With PBEsol, we obtain for Ti2AlC MAX phase in P63/mmc a density of 4.11 g/cm³, an energy above competing phases of -20 meV/atom and a states at Fermi level of 0.32 per eV per atom. Measurements on it find a density of 4.11 g/cm³ (theoretical density from lattice parameters).

With AMSET without the carriers' screening of phonons (r2SCAN's bands fitted to HSE06's, with spin-orbit coupling), we obtain for Cu2ZrSe2S in C2/m a share of polar phonons in the pure crystal's scattering of electrons at 600 K of 96 %, a ratio of the best axis's peak power factor with electrons at 600 K by AMSET to the worst axis's at that doping of 29.2, a peak power factor with electrons at 600 K by AMSET along the best axis of 24.2 μW/(cm K²), a conductivity with 10¹⁹ electrons per cm³ at 600 K by AMSET of 24 S/cm and a mobility with 10¹⁹ electrons per cm³ at 600 K by AMSET of 15 cm²/(V s).

Calculations on cubic Ti3InN in #221 with PBEsol yield a shear modulus of 31 GPa and a Young's modulus of 88 GPa.

With r2SCAN, we obtain for thenardite-type Ag2SO4 a magnetic moment of 0.0 μB per atom.

Calculations on hexagonal YAgO2 in #194 with HSE06 yield a calculated least direct gap of 4.35 eV.

With the Boltzmann equation for a metal (r2SCAN, scaled by Ziman's formula, with PBEsol's spin-orbit correction), we obtain for CaPt3Ge in P4mm a phonon-limited resistivity at 77 K by Ziman's formula in r2SCAN, with any correction for spin-orbit coupling of 2.37 μΩ cm.

With r2SCAN, we obtain for rhombohedral YGaO3 in #148 a magnetic moment of 0.0 μB per atom.

With revTPSS, we obtain for tetragonal Mn3Al4 in #139 a density of 5.19 g/cm³ and a states at Fermi level of 0.59 per eV per atom.

Calculations on the (010) orthorhombic CaPdIn4 surface in #63 with r2SCAN+rVV10 yield a work function of 4.2 eV.

With r2SCAN, we obtain for orthorhombic Er4Ni3Ir in #25 a volume of 20 Å³ per atom.

With r2SCAN+rVV10, we obtain for LaAsP4 in P21/m a formation energy of -0.7 eV per atom.

Calculations on Mg2Ge2SbP3 in C2 with r2SCAN yield a magnetic moment of 0.0 μB per atom.

With r2SCAN+rVV10, we obtain for the (012) orthorhombic Nb8Fe surface in #69 a surface energy of 2.8 J/m².

Calculations on paraelectric Sn2P2S6 with Boltzmann equation in r2SCAN+rVV10 yield a share of the lattice thermal conductivity that is tunnelling between modes at 300 K by the Boltzmann equation in r2SCAN of 41.07 %, a ratio of the best direction's lattice thermal conductivity to the worst's at 300 K by the Boltzmann equation in r2SCAN of 1.35, a lattice thermal conductivity in its worst direction at 300 K by the Boltzmann equation in r2SCAN of 0.44 W/(m K), a mean width of the phonons, as a share of their frequency, at 300 K by the Boltzmann equation in r2SCAN of 7.45 % and a mean lattice thermal conductivity at 300 K by the Boltzmann equation in r2SCAN of 0.50 W/(m K). As measured, Sn2P2S6 (Pc) has a thermal conductivity of 0.5 W/(m K) (single crystal, 298 K, component along Cartesian axis 1).

With r2SCAN, we obtain for MgAl2O4 in Imma a density of 3.64 g/cm³, an energy above competing phases of 39 meV/atom and a cohesive energy of 6.11 eV/atom. In the lab, MgAl2O4 (Fd-3m) shows a cohesive energy of 6.101 eV per atom. In the lab, MgAl2O4 (spinel, Fd-3m) shows a density of 3.55 g/cm³ (given as specific gravity).

Calculations on SrGaAsO in P63mc with HSE06 yield a calculated band gap of 2.1 eV.

Calculations on cubic Laves phase YAl2 with r2SCAN yield a shear modulus of 69 GPa and a Young's modulus of 163 GPa.

With G₀W₀@r2SCAN, with spin-orbit coupling where it matters, at 300 K, we obtain for MgZnS2 in I-42d a density-of-states mass of the holes by G0W0 of 1.78 mₑ.

With isotropic Eliashberg theory in r2SCAN, we obtain for triclinic Cu6Zn2Ge in #2 a superconducting temperature by isotropic Eliashberg theory of 0.0 K.

Calculations on monoclinic DyNi2B2 in #15 with PBEsol yield a phonon-limited resistivity at 300 K along the best direction of 34.18 μΩ cm, a ratio of the highest to the lowest resistivity by direction of 1.99, a phonon-limited resistivity at 77 K by Ziman's formula of 5.43 μΩ cm, a rise of the phonon-limited resistivity with temperature at 300 K of 0.408 % per K, a Drude lifetime of the electrons at 300 K of 9.6 fs and a plasma energy in PBEsol of 3.46 eV.

With r2SCAN, we obtain for the (010) orthorhombic MnPt5 surface in #65 a surface energy of 1.9 J/m².

With r2SCAN+rVV10, we obtain for the (100) monoclinic HfTeSe4 surface in #10 a surface energy of 0.1 J/m².

With DD-RSH-CAM with spin-orbit coupling, we obtain for tetragonal CuHg2AlS4 in #121 a calculated band gap of 1.8 eV.

With r2SCAN+rVV10, we obtain for triclinic NaLiAs2S4 in #1 a shear modulus of 15 GPa and a Young's modulus of 37 GPa.